formula, space group, system, functional, remark, result
ordered AlP0.25As0.75, No. 160, -, PET-OMat-S+D3(BJ) (machine-learned potential), -, elastic stiffness c44 35.78 GPa; VRH Poisson's ratio 0.272; H_V (empirical estimate) 6.183 GPa; longitudinal acoustic velocity (polycrystalline average) 6.189 km s⁻¹; S-wave velocity of the polycrystalline material 3.463 km s⁻¹; Debye temperature from elastic wave velocities 408.9 K
Mg3Al2N4, No. 15, uniaxial [100] strain of +1.2%, DFT-PBEsol, doubtful, direction-averaged hole mass m_h (harmonic mean) 0.755 m0
SnTiO4, No. 164, lattice parameters set to GeTiO4 values, DFT-PBEsol, -, average nearest-neighbour interatomic distance 1.749 Å; average of the 4 shortest interatomic distances from the Sn site 1.827 Å
ordered Sn0.5Si0.5O2, No. 4, uniaxial [001] strain of -0.75%, DFT-PBEsol, -, calculated minimum direct energy gap 3.136 eV